DFT results

InTiSe2 (space group R-3m) | DFT-r2SCAN | imaginary dielectric function ε2 (interband only) at 0.5 eV 29 | imaginary dielectric function ε2 (interband only) at 0.75 eV 40 | imaginary dielectric function ε2 (interband only) at 1 eV 18 | imaginary dielectric function ε2 (interband only) at 1.25 eV 14 | imaginary dielectric function ε2 (interband only) at 1.5 eV 13 | imaginary dielectric function ε2 (interband only) at 2 eV 8.4
La2AgAu3 (space group Imm2) | DFT-r2SCAN | imaginary dielectric function ε2 (interband only) at 0.5 eV 86 | imaginary dielectric function ε2 (interband only) at 0.75 eV 43 | imaginary dielectric function ε2 (interband only) at 1 eV 30 | imaginary dielectric function ε2 (interband only) at 1.25 eV 22 | imaginary dielectric function ε2 (interband only) at 1.5 eV 15 | imaginary dielectric function ε2 (interband only) at 2 eV 12
BaCa2Au (space group Cmcm) | DFT-r2SCAN | ρ 4.55 g/cm3
Np2PuO6 (space group Immm) | DFT-r2SCAN | modulus of the Np atomic spin moment with SO coupling 2.52 Bohr magnetons | modulus of the Pu atomic spin moment with SO coupling 3.52 Bohr magnetons
SnIrSe3 (space group P21/m) | r2SCAN+rVV10 | DOS at EF with SOC 0.35 per eV per atom
LaNi2Ga2 (space group I4/mmm) | DFT-r2SCAN | imaginary dielectric function ε2 (interband only) at 0.5 eV 66 | imaginary dielectric function ε2 (interband only) at 0.75 eV 39 | imaginary dielectric function ε2 (interband only) at 1 eV 28 | imaginary dielectric function ε2 (interband only) at 1.25 eV 21 | imaginary dielectric function ε2 (interband only) at 1.5 eV 20 | imaginary dielectric function ε2 (interband only) at 2 eV 16
CsSe2 (space group C2/c) | DFT-HSE06 | computed bandgap 0.00 eV
AuTe2I (space group Pmma) | r2SCAN+rVV10 | I 5p electron count per atom (filled states) 5.5 | EF-referenced center of mass of the occupied I 5p partial DOS -2.00 eV
Fe2CoNi3 (space group Cmmm) | DFT-r2SCAN | ΔEf -0.11 eV per atom
SrPd2Zn3 (space group Cmcm) | DFT-r2SCAN | average partial charge on strontium by Bader partitioning 1.39 e | average partial charge on palladium by Bader partitioning -0.77 e | average partial charge on zinc by Bader partitioning 0.05 e
Ba4Pd3ThO12 (space group R-3m) | DFT-r2SCAN | main component Vzz of the EFG tensor at Th -12.2 ×10²¹ V/m² | Th-site field-gradient asymmetry parameter 0.00 | Th quadrupolar coupling magnitude 915 MHz | highest-frequency Th NQR line 274 MHz
HfPd7As2 (space group I4/mmm) | DFT-r2SCAN | ratio of absorption cross-section to particle volume for a small sphere suspended in water at wavelengths of 400 to 700 nm 14 μm²/μm³ | ratio of absorption cross-section to particle volume for a small sphere suspended in water at wavelengths of 700 to 1350 nm 4.6 μm²/μm³
Pt2SbTe (space group R3m) | r2SCAN+rVV10 | ratio of absorption cross-section to particle volume for a small sphere suspended in water at wavelengths of 400 to 700 nm 17 μm²/μm³ | ratio of absorption cross-section to particle volume for a small sphere suspended in water at wavelengths of 700 to 1350 nm 3.8 μm²/μm³
BaAgP3O9 (space group P212121) | DFT-r2SCAN | main component Vzz of the EFG tensor at Ag 6.34 ×10²¹ V/m² | Ag-site field-gradient asymmetry parameter 0.92 | main component Vzz of the EFG tensor at Ba -7.62 ×10²¹ V/m² | Ba-site field-gradient asymmetry parameter 0.72 | Ba quadrupolar coupling magnitude 43.5 MHz | highest-frequency Ba NQR line 23.6 MHz
CsVAt3 (space group P63/mmc) | r2SCAN+rVV10 shifted to the HSE06 gap | direct absorption onset at α = 1 μm⁻¹ 3.61 eV | computed onset energy in excess of the band gap Eg 0.16 eV | direct absorption onset at α = 10 μm⁻¹ 4.58 eV | direct absorption coefficient at 589 nm 0.00 per μm | theoretical maximum power conversion efficiency of a 0.5 μm thick solar cell from direct absorption 0.9 %
PbErCuSe3 (space group Pnma) | r2SCAN shifted to the HSE06 gap | n∞ 3.06 | high-frequency dielectric constant 9.37 | refractive index n (λ = 589 nm) 3.54 | Δn(λ → ∞) 0.100 | Δn(589 nm) 0.206 | direct absorption onset at α = 1 μm⁻¹ 2.20 eV
SrNi3Ge2 (space group C2/m) | DFT-r2SCAN | main component Vzz of the EFG tensor at Sr -3.36 ×10²¹ V/m² | Sr-site field-gradient asymmetry parameter 0.25 | Sr quadrupolar coupling magnitude 24.8 MHz | highest-frequency Sr NQR line 4.11 MHz
HfZr2Fe2Pd2As4 (space group Pm) | DFT-r2SCAN | Hf local moment -0.12 Bohr magnetons
Sr2Au6ZnSi (space group R-3m) | DFT-r2SCAN | density of states at the Fermi energy 0.35 per eV per atom
K2UZrO6 (space group Fm-3m) | DFT-r2SCAN | shear modulus G 82.9 GPa | Young's modulus E 211 GPa | Poisson's coefficient ν 0.27 | ρ 5.68 g/cm3 | bulk modulus under hydrostatic loading 152 GPa | elastic anisotropy (universal index) 0.53
LiPuBr5 (space group C2/c) | r2SCAN+rVV10 | effective density of states for holes at T = 300 K 2.5e+20 per cm³ | E(VB) − E(VB−1) in the spin channel of the valence-band maximum 0.00 eV | energy offset to the valence-band maximum of the other spin channel 0.29 eV
Li4Pm3TmTe8 (space group R-3m) | r2SCAN+rVV10 | splitting of the top two valence bands 0.02 eV
YSc3Pt2 (space group Pmc21) | DFT-r2SCAN | dNN(Sc–Pt) 2.67 Å | dNN(Y–Pt) 2.81 Å
LiCeOS (space group P4/nmm) | r2SCAN shifted to the HSE06 gap | direct absorption onset at α = 1 μm⁻¹ 3.15 eV | computed onset energy in excess of the band gap Eg 0.25 eV | direct absorption onset at α = 10 μm⁻¹ 5.99 eV | direct absorption coefficient at 589 nm 0.00 per μm | theoretical maximum power conversion efficiency of a 0.5 μm thick solar cell from direct absorption 3.0 %